Simulation summary

crystal  space group  system  theory  N(E) within ~0.2 eV of E_F [states/eV per atom]
Ti3Mo3Ge2Si (10-10)  P-62m  6.0-Å-thick slab  r2SCAN+SOC  0.862